DFT results

## HfTaVN<sub>3</sub> (P3m1)
MS2 results
formation energy: -1.25 eV per atom

## Mg<sub>2</sub>LaPt (Cmcm)
hybrid DFT (HSE06) results
average DOS within approximately ±0.2 eV of the Fermi level: 0.400 states/eV per atom

## Al5GaInAs7 (R3m)
DFT (PBEsol) results
average volume per atom: 23.5 Å^3/atom

## Ge2SeTe (P21/m), +2.25% shear strain between [100] and [010]
GW (G₀W₀@PBE) results
remark: doubtful: the step to a band edge, which was taken from another method's bands, may not hold here
theoretical energy gap: 0.39 eV